## SSe3Sn2 in P-3m1, ε_biax = -1% in the (0001) plane
PBE+D3 results
mean electron effective mass: 0.33 m_e

## barium titanium tin oxide Ba3Ti2SnO9 in Cmmm
DFT (PBE) results
remark: doubtful
mean electron effective mass: 1.60 m_e

## barium strontium titanium oxide BaSrTi2O6 in Amm2, sheared by +3.6% between the [010] and [001] axes
DFT (PBE) results
mean electron effective mass: 0.69 m_e

## HfZrO4 in P-4m2, +1.12% shear strain between [110] and [001]
GLLB-SC results
mean electron effective mass: 1.14 m_e

## CdZnTe2 in P-4m2, +1.2% biaxial strain in the (110) plane
PBE+D3(BJ) results
mean electron effective mass: 0.07 m_e

## GeN8Si5 in Pm, +3% strain along the [010] axis, no transverse cell relaxation
DFT (PBE) results
mean electron effective mass: 0.46 m_e

## scandium copper indium oxide ScCu2InO4 in C2/m, ε_biax = +2% in the (010) plane
r2SCAN meta-GGA results
mean electron effective mass: 0.51 m_e

## Si2C3 in I-4m2, +1.2% uniaxial strain along [001]
DFT-LDA results
mean electron effective mass: 0.37 m_e

## Ga2SeS, sheet
PBEsol+D3(BJ) results
mean electron effective mass: 0.19 m_e

## CrGaI2S2 in Pmm2
DFT-LDA results
remark: doubtful: the gap is so narrow that the bands may be inverted
mean electron effective mass: 0.56 m_e

## Al2AsP in P3m1, sheared by +3.6% between the [1-100] and [0001] axes
DFT (PBEsol) results
remark: doubtful
mean electron effective mass: 0.32 m_e

## magnesium cadmium zinc oxide Mg2CdZn3O6 in P3m1, ε_biax = -2.4% in the (11-20) plane
r²SCAN+D4 results
mean electron effective mass: 0.30 m_e

## Ge3Mg4N8Si in P1
mBJ results
mean electron effective mass: 0.35 m_e

## InAl3O6 in R3, +2.4% biaxial strain in the (0001) plane, other dimensions held
DFT (PBEsol) results
mean electron effective mass: 0.33 m_e

## GeTeO4 in Cmmm
PBE+SOC results
mean electron effective mass: 0.85 m_e

## KLiNb2Se4 in P-3m1
DFT-LDA results
mean electron effective mass: 0.79 m_e